Calculated properties

Within hybrid DFT (HSE06), an N dangling bond (back-bonded to two Si) near the SiO2/Si3N4 interface (distance from interface 2 into the amorphous Si3N4: 6.0 Å) (remark: one site in one model; this method missed its lab check) is found to have a thermodynamic transition level ε(0/-1) relative to the valence band maximum of amorphous Si3N4 of 1.36 eV.